* an extra Ni atom in amorphous Al2O3, charge -1, Fermi level at mid-gap, mean over cells' lowest sites: r2SCAN+rVV10 on r2SCAN geometries (remark: not checked against measurements; a learned potential made the glass) E_sol (ref. bulk Ni) 4.18 eV, dissolution energy with respect to a free Ni atom -0.66 eV
* amorphous In-Ga-Zn oxide (In:Ga:Zn = 2:2:1), In atom (with a share of the trapped electrons; neighbours O at 2.12, 2.16, 2.23, 2.29 and 2.41 Å; nearest metal In at 2.87 Å; 3.69 Å from the defect) at interstitial H (charge -1; as a hydroxyl; nearest metals Ga at 2.6 Å, In at 2.6 Å, Ga at 2.6 Å, In at 2.7 Å and Ga at 3.1 Å): r2SCAN ΔSCF (remark: not checked against measurements; a learned potential made the glass; it may ionize in a larger cell; metals trap two of the electrons, and in HSE06 such forms are almost never as stable as charge +1; without the cell's charged background, about 0.2 eV higher per unit of positive charge) core-electron binding energy shift ΔCEBE of In 3d from the In mean in the defect-free film -0.08 eV
* amorphous TiO2, one Ne atom, at one cell's bottleneck, in a ring of 5 Ti and 5 O atoms, centred 1.79 Å from the nearest atom of the undisturbed glass, closest contact Ne to O 2.18 Å, at the transition state: r2SCAN+rVV10 (remark: a learned potential made the glass) QTAIM charge of Ne -0.06 e, displacement of the most displaced atom of the amorphous host 0.54 Å, strain energy of the glass network 0.76 eV
* gas-phase oxidative addition Ru(dmbd)(CO)2 + SiH4 → RuH(SiH3)(dmbd)(CO)2, dmbd: 2,3-dimethylbutadiene: ωB97X-D3(BJ) (remark: the bond is only partly broken in the product) Si–H distance in the product (broken bond) 1.87 Å, Mayer bond order of the broken Si-H bond in the product 0.34, interatomic distance R(Ru-Si) of the newly created bond in the product 2.41 Å, product Mayer bond order for the newly created Ru–Si bond 0.72, interatomic distance R(Ru-H) of the newly created bond in the product 1.64 Å, product Mayer bond order for the newly created Ru–H bond 0.56
* the aqueous cleavage of the Si-C bond of Si(OH)3-CH=CH2 (a cluster model of a low-k film, as made or after a plasma) by HF, 3 further explicit waters, etchant at 1 mol/L, associative path: ωB97M-V/C-PCM//B3LYP-D4 (remark: this method missed its lab check) overall free-energy barrier ΔG‡ (25 °C, largest climb from the reactants or any earlier minimum) 143.1 kJ mol⁻¹, log10 of the reaction rate per bond in 1/s from the Eyring equation at 25 °C with 1 M etchant -12.3
* Mo(110), with half a layer of O in threefold hollows (2×1), surface Mo atom (bonded to 2 O and 10 Mo, and to N of the adsorbate; 1.0 Å below the adsorbate-free surface's top heavy atom) beside intact adsorbed ZrCp(NMe2)3, coverage 0.89 per nm²: r2SCAN+rVV10 (remark: at best metastable, as a reacted form is lower) smallest bonded Mo–O distance 2.07 Å, largest bond length d(Mo–O) 2.10 Å, shortest Mo–Mo bond length 2.51 Å, maximum Mo–Mo bond length 3.39 Å, Mo–N bond length to the adsorbate 2.41 Å
* the reaction C2* → 2 C* on Si-terminated C54-TiSi2(111): harmonic transition-state theory on r2SCAN+rVV10//rev-vdW-DF2 (remark: the same calculation in rev-vdW-DF2 missed its lab check on barriers) base-10 logarithm of the forward reaction rate constant in s⁻¹ at 200 °C 2.0, base-10 logarithm of the forward reaction rate constant in s⁻¹ at 300 °C 3.9, base-10 logarithm of the forward reaction rate constant in s⁻¹ at 400 °C 5.3
* Mg/Si co-substituted wurtzite AlN with cation-site fractions of 16.7% Mg and 16.7% Si, (0001) layer biaxially strained by +1%, one Al₃₂Mg₈Si₈N₄₈ quasirandom cell, no configurational averaging: r2SCAN+rVV10 (remark: not checked against measurements) basal-plane static dielectric constant at fixed strain 8.29, static dielectric tensor component ε_33 at fixed strain 9.55
* Ru(0001), with a quarter layer of O in hcp hollows (2×2), surface O atom (bonded to 3 Ru, and to Al of the adsorbate; 0.1 Å above the adsorbate-free surface's top heavy atom) beside intact adsorbed Al(NMe2)3, coverage 0.99 per nm²: r2SCAN+rVV10 length of the O–Ru bond 2.08 Å, O–Al bond length to the adsorbate 1.81 Å
* wurtzite GaN with B on 8.33% of the cation sites, (0001) film at +2% biaxial strain, one quasi-random Ga44B4N48 cell: r2SCAN+rVV10 average AIM (Bader) charge of Ga 1.66 e, average AIM (Bader) charge of B 2.18 e, average AIM (Bader) charge of N -1.70 e
* amorphous SiO2 with 4.1 OH per nm², HfI4 adsorbed on a full inhibitor layer of trimethoxy(propyl)silane (bound by Si(nPr)(OMe)3 + H* → SiC5H13O2* + CH4O; 2.8 per nm²), 1.45 nm² cell: transition-state theory on ωB97M-V//r2SCAN+rVV10 (remark: not checked against measurements; one patch of a glass that a learned potential made; the slab has a lower form; with estimated vibrations) base-10 logarithm of the rate constant for desorption of the intact molecule in s⁻¹ at 150 °C 11.8, base-10 logarithm of the rate constant for desorption of the intact molecule in s⁻¹ at 250 °C 13.0
* H–Ge(111) (one Ge–H bond per top-layer atom), surface Ge atom (bonded to H and 3 Ge; level with the surface's top heavy atom; one of 9 alike): PBEsol ΔSCF on r2SCAN+rVV10 geometries (remark: a 3p hole stands in for the 3d one) Ge 3d5/2 core-electron binding energy (CEBE) relative to vacuum after calibration to a single measured line 33.96 eV, germanium 3d5/2 core-electron binding energy shift (ΔCEBE) from the same level in the substrate 0.14 eV